DFT results

Q: What does ωB97M-V//ωB97X-D3(BJ) give for the reaction Ge(OH)2⁺(g) → Ge(OH)⁺(g) + OH(g) (remark: not checked against measurements)?
A: The E_diss at 0 K is 1.57 eV.